Task: estimate the rev-vdW-DF2 result for gaseous K4(OSiMe3)4 in the saturated vapor over solid K4(OSiMe3)4 (2 formula units per primitive cell of the F-43c molecular crystal) (remark: this method missed its lab check on differences between like compounds; melting and decomposition are ignored; this method overstates metal-organics' vapor pressures, on average over tenfold; this functional's sublimation energies depend on the pseudopotentials).
Answer: equilibrium mole fraction at the temperature corresponding to a vapor pressure of 1 mmHg 1

Q: What does PBE0-D4//rev-vdW-DF2 give for gaseous Al2(hmds)2(Me)2(NH2)2 in the saturated vapor over solid Al2(hmds)2(Me)2(NH2)2 (molecular crystal, space group P21/c, Z = 2 in the primitive cell, hypothetical structure based on the Ga analogue) (remark: the same calculation in rev-vdW-DF2 missed its lab check on differences between like compounds; melting and decomposition are ignored; this method overstates metal-organics' vapor pressures, on average over tenfold; a very soft mode may overstate the entropy and pressure)?
A: The equilibrium mole fraction at the temperature corresponding to a vapor pressure of 1 mmHg is 1.

Task: estimate the rev-vdW-DF2 result for gaseous Al2(C6H14NO)2(Me)4 in the saturated vapor over solid Al2(C6H14NO)2(Me)4 (C6H14NO has SMILES CC(C)N([O-])C(C)C) (molecular crystal in the P-1 structure, primitive cell of 1 formula unit) (remark: this method missed its lab check on differences between like compounds; melting and decomposition are ignored; this method overstates metal-organics' vapor pressures, on average over tenfold; a very soft mode may overstate the entropy and pressure; this functional's sublimation energies depend on the pseudopotentials).
Answer: equilibrium mole fraction at the temperature corresponding to a vapor pressure of 1 mmHg 0.99

Task: estimate the r2SCAN+rVV10//rev-vdW-DF2 result for gaseous Os2(C5H4Me)2(CO)4 in the saturated vapor over solid Os2(C5H4Me)2(CO)4 (molecular crystal, space group P21/c, Z = 2 in the primitive cell, hypothetical structure based on the Ru analogue) (remark: the same calculation in rev-vdW-DF2 missed its lab check on differences between like compounds; melting and decomposition are ignored).
Answer: equilibrium mole fraction at the temperature corresponding to a vapor pressure of 1 mmHg 1

Task: estimate the r2SCAN+rVV10//rev-vdW-DF2 result for gaseous Dy(C5H5)2Cl in the saturated vapor over solid Dy(C5H5)2Cl (chain structure, space group P212121, 4 formula units per primitive cell) (remark: the same calculation in rev-vdW-DF2 missed its lab check on differences between like compounds; melting and decomposition are ignored; a very soft mode may overstate the entropy and pressure).
Answer: equilibrium mole fraction at the temperature corresponding to a vapor pressure of 1 mmHg 0.00013

Q: What does PBE0-D4//rev-vdW-DF2 give for gaseous HfC10H27N3Si in the saturated vapor over solid Hf2(C6H15NSi)2(NMe2)4 (C6H15NSi has SMILES CC[Si]([N-2])(CC)CC) (molecular crystal, space group P21/c, 2 formula units per primitive cell, hypothetical packing copied from the Ti analogue) (remark: the same calculation in rev-vdW-DF2 missed its lab check on differences between like compounds; melting and decomposition are ignored; this method overstates metal-organics' vapor pressures, on average over tenfold)?
A: The equilibrium mole fraction at the temperature corresponding to a vapor pressure of 1 mmHg is 3.4e-34.

Q: What does r2SCAN-D4//rev-vdW-DF2 give for gaseous Ti2(iPr-amd)2Cl6 in the saturated vapor over solid Ti2(iPr-amd)2Cl6 (2 formula units per primitive cell of the P21/c molecular crystal) (remark: the same calculation in rev-vdW-DF2 missed its lab check on differences between like compounds; melting and decomposition are ignored; this method overstates metal-organics' vapor pressures, on average over tenfold)?
A: The equilibrium mole fraction at the temperature corresponding to a vapor pressure of 1 mmHg is 6.6e-09.

Task: estimate the r2SCAN+rVV10//rev-vdW-DF2 result for gaseous RhC22H38N4 in the saturated vapor over solid Rh2(C11H19N2)4 (C11H19N2 has SMILES CC(C)(C)c1cc(C(C)(C)C)[n-]n1) (2 formula units per primitive cell of the C2/c molecular crystal) (remark: the same calculation in rev-vdW-DF2 missed its lab check on differences between like compounds; melting and decomposition are ignored).
Answer: equilibrium mole fraction at the temperature corresponding to a vapor pressure of 1 mmHg 1.6e-09

Q: What does r2SCAN+rVV10//rev-vdW-DF2 give for gaseous GaC12H26NO3 in the saturated vapor over solid Ga2(C11H23NO3)2(Me)2 (C11H23NO3 has SMILES COCCN(CC(C)(C)[O-])CC(C)(C)[O-]) (molecular crystal, space group P-1, 1 formula unit per primitive cell, hypothetical packing copied from the Al analogue) (remark: the same calculation in rev-vdW-DF2 missed its lab check on differences between like compounds; melting and decomposition are ignored)?
A: The equilibrium mole fraction at the temperature corresponding to a vapor pressure of 1 mmHg is 0.51.

Task: estimate the r2SCAN-D4//rev-vdW-DF2 result for gaseous HgI2 in the saturated vapor over solid HgI2 (layered solid with I41/amd symmetry and 8 formula units per primitive unit cell) (remark: the same calculation in rev-vdW-DF2 missed its lab check on differences between like compounds; melting and decomposition are ignored).
Answer: equilibrium mole fraction at the temperature corresponding to a vapor pressure of 1 mmHg 1

Q: What does rev-vdW-DF2 give for gaseous In2(C2H6NO)2(Et)4 in the saturated vapor over solid In2(C2H6NO)2(Et)4 (C2H6NO has SMILES NCC[O-]) (molecular crystal, space group P21/c, 2 formula units per primitive cell, hypothetical packing copied from the Al analogue) (remark: this method missed its lab check on differences between like compounds; melting and decomposition are ignored; this method overstates metal-organics' vapor pressures, on average over tenfold; this functional's sublimation energies depend on the pseudopotentials)?
A: The equilibrium mole fraction at the temperature corresponding to a vapor pressure of 1 mmHg is 0.99.

Task: estimate the r2SCAN-D4//rev-vdW-DF2 result for gaseous In2(C4H11OSi)2(CH2SiMe3)4 in the saturated vapor over solid In2(C4H11OSi)2(CH2SiMe3)4 (C4H11OSi has SMILES C[Si](C)(C)C[O-], CH2SiMe3 has SMILES C[Si](C)(C)[CH2-]) (molecular crystal, space group P-1, Z = 2 in the primitive cell, hypothetical structure based on the Ga analogue) (remark: the same calculation in rev-vdW-DF2 missed its lab check on differences between like compounds; melting and decomposition are ignored; this method overstates metal-organics' vapor pressures, on average over tenfold; a very soft mode may overstate the entropy and pressure).
Answer: equilibrium mole fraction at the temperature corresponding to a vapor pressure of 1 mmHg 1

Q: What does PBE0-D4//rev-vdW-DF2 give for gaseous ZnC11H23NO in the saturated vapor over solid Zn2(C9H18NO)2(Et)2 (C9H18NO has SMILES CC1(C)CCCC(C)(C)N1[O-]) (molecular crystal in P-1, 1 formula unit in the primitive cell, disorder replaced by one ordered configuration) (remark: the same calculation in rev-vdW-DF2 missed its lab check on differences between like compounds; melting and decomposition are ignored; this method overstates metal-organics' vapor pressures, on average over tenfold)?
A: The equilibrium mole fraction at the temperature corresponding to a vapor pressure of 1 mmHg is 0.0017.